Simulation summary

Calculations on Pd3In (Pm-3m, no. 221) with r2SCAN-L yield a density of states within about 0.4 eV of the Fermi level of 0.719 states/eV per atom.
With r²SCAN, we obtain for a (001)-oriented Hf2Co3Si4 surface (P21/c, no. 14) (film thickness 7.2 Å) a surface energy of 2.38 J/m2.
With GGA-PBEsol, we obtain for vanadium incorporated on the W sublattice in α-WO3 (P4/nmm, no. 129) (site fraction 1/8) (remark: doubtful: the moment doesn't fit the electron count, so bands are partly filled on this k-mesh) a net spin moment of the cell of 0.780 μB and a largest spin moment on one atom of 0.069 μB.
Calculations on a P_{Se} center (site 6 of 6) in InGa3TeSe3 (P1, no. 1) (site fraction 1/12) with rVV10 (remark: doubtful: the moment doesn't fit the electron count, so bands are partly filled on this k-mesh) yield a net spin moment of the cell of 0.549 μB and a largest spin moment on one atom of 0.063 μB.